* free-standing (101) slab of tetragonal (P42/nmc) Hf0.5Zr0.5O2 with 6 cation layers, indexed on a 3.6 × 3.6 × 5.2 Å cell, Hf and Zr in alternate planes, with 2 H2O taken up on each face, doped with 1 Sr for Hf and 1 O vacancy per 45 Å² cell, dopants in the outermost cation layer at the face with the higher vacuum level before doping: r2SCAN+rVV10 (remark: not checked against measurements) average effective coordination number of Sr 6.8, average Sr bond length 2.487 Å, average net Bader charge per Sr atom 1.63 e, shortest Sr–vacancy distance d(Sr–V_O) 1.72 Å, mean per-bond change in bond vector at large distances from the dopants 0.01 Å